Computed values

When ScGa2AlN4 (Cmmm) is calculated with TPSS, the formation energy is -0.86 eV/atom.
We ran HSE on Cu2Sc3Zn (P4/mmm, No. 123) ([110] axis strained uniaxially by -0.5%) and found that its density of states within about 0.2 eV of the Fermi level is 0.501 states/eV per atom, its energy relative to the unstrained cell is 0.132 meV/atom and its uniaxial stress, positive in tension is -0.624 GPa.